First-principles data

At the optB88-vdW//r2SCAN+rVV10 level, the reaction HfCl4 → HfCl3* + Cl* at a full inhibitor layer of (dimethylamino)trimethylsilane (bound by SiMe3(NMe2) → SiC5H14N* + ½ H2; 2.0 per nm²) on bare Mo(110) (1.54 nm² cell) (remark: not checked against measurements; other bonds change too; the inhibitors move aside, over an unknown barrier) shows an energy of the adsorbed products relative to the separated reactants of -1.53 eV.
According to optB88-vdW//rev-vdW-DF2, the reaction WH2Cp2* → WH2(cyclo[CCHCHCHCH])(Cp)* + H* on W(110) (remark: this method puts whole depositions too far uphill) has a reaction energy with each species adsorbed separately of -0.81 eV.